First-principles data

| Crystal | Case | Functional | Remark | ¹⁷O quadrupole coupling constant (C_Q) [MHz] | Asymmetry η_Q of the quadrupole coupling tensor |
|---|---|---|---|---|---|
| amorphous In-Ga-Zn-O (In:Ga:Zn = 2:1:3) | O atom (bonded to 2 In and 2 Zn; 3.85 Å from the defect) at interstitial H (charge -1; as a hydroxyl; nearest metals Zn at 2.5 Å, Zn at 2.5 Å, Zn at 2.6 Å, In at 2.7 Å and In at 2.7 Å) | r²SCAN | such values missed their lab check; a learned potential made the glass; metals trap two of the electrons, and in HSE06 such forms are almost never as stable as charge +1; includes a lasting rearrangement of the glass | -2.36 | 0.30 |